| compound | symmetry | system | functional | remark | lowest q = 0 optical phonon frequency ν_opt (minus sign if imaginary) [1/cm] |
|---|---|---|---|---|---|
| Ti6SeO5 | P-62m | -1% biaxial strain in the (10-10) plane | GFN1-xTB (tight binding) | - | -50.63 |
| CoZn2MnSe4 | No. 111 | under uniaxial strain of +1.5% in the [001] direction, other dimensions fixed | DFT-PBEsol | doubtful | 58.29 |